Simulation summary

Crystal; Space group; System; Functional; Remark; Result
a-ZnSnO3; -; reaction Sn-O + NH3 → Sn-NH2 + H-O of one molecule with one Sn-O bond, one site chosen for a low-lying TS, bond length 1.96 Å, attacked Sn neighbors: 5 O, leaving O neighbors: 1 Sn + 2 Zn, angles to the bond: 110°, 112°; PBE0-D3(BJ) on r2SCAN+rVV10 geometries; "not checked against measurements; a learned potential made the glass; other bonds change too; the search is unsure in glasses with a metal; includes a lasting rearrangement of the glass"; energy of the molecule beside the bond before it reacts (relative to the free gas and the empty glass) 0.56 eV
amorphous In-Ga-Zn-O (In:Ga:Zn = 2:3:1); -; O atom (bonded to 1 In and 2 Ga at 1.84 to 2.13 Å), defect-free, melt-quenched sample 5; LAK on r2SCAN geometries; "such values missed their lab check; a learned potential made the glass"; quadrupole coupling C_Q of ¹⁷O 4.21 MHz
h-boron nitride; P63/mmc; Mg_B–C_B complex, at the measured lattice, charge +1, spin 1/2, about C1 symmetry, nucleus: B with 3 N at 1.42 to 1.44 Å, 1.42 Å from the atom with the most spin; HSE06 hybrid DFT; -; "quadrupole coupling eQVzz/h of ¹¹B 3.75 MHz; field-gradient asymmetry η 0.14; net spin on the atom (in its Voronoi cell) -0.001 electrons; net s spin on the atom (in its PAW sphere) -0.003 electrons; net p spin on the atom (in its PAW sphere) -0.006 electrons"
amorphous Ga-Zn oxide (Ga:Zn = 1:2); -; "O atom (bonded to 4 Zn; 3.73 Å from the defect) at an O vacancy holding two H (charge +2; as one H on metal and a hydroxyl; the missing O was bonded to 1 Ga and 3 Zn; nearest metals Ga at 1.7 Å, Zn at 2.3 Å, Zn at 2.8 Å, Zn at 3.0 Å and Zn at 3.4 Å)"; r2SCAN meta-GGA; "not checked against measurements; a learned potential made the glass; without the cell's charged background, about 0.2 eV higher per unit of positive charge; with the core hole its sign may differ"; "initial-state O 1s binding-energy shift (relative to its element's mean in the defect-free film) 0.15 eV; initial-state O 1s binding-energy shift (relative to the same atom without the defect) 0.24 eV"
initially bare GaN(10-10), after replacing 4.1 N per nm² by 3 F each; -; 0.99 nm² cell; r2SCAN+rVV10; from a provisional projection; "mean ICOHP of the intact back bonds to N before the modification (surface Ga bonded to 1 F of the added atoms) -5.72 eV; mean ICOHP of the intact back bonds to N after the modification (surface Ga bonded to 1 F of the added atoms) -6.18 eV"
the gas-phase ion-pair formation e⁻ + TePhCl → TePh⁺ + Cl⁻ + e⁻; -; -; ωB97M-V//ωB97X-D3(BJ); not checked against measurements; thermochemical threshold energy at 0 K 6.94 eV
initially bare NbN(100), after replacing 5.2 N per nm² by O; -; reaction N(surface) + 1/2 O2(g) → O(surface) + 1/2 N2(g), 0.78 nm² cell; r2SCAN+rVV10; "not checked against measurements; the slab may be too thin"; mean reaction energy (from zero up to this coverage) -1.97 eV
hexagonal lanthanum oxide; P-3m1; Ni_La center, overall spin moment 2 μB when the defect charge is -1, 1 μB when it is -2, metastable arrangement when it is -1; r2SCAN meta-GGA; "it has rearranged away from the named sites; the host also self-traps holes; such values missed their lab check"; emission width at 0 K (hole capture at charge -2) 0.45 eV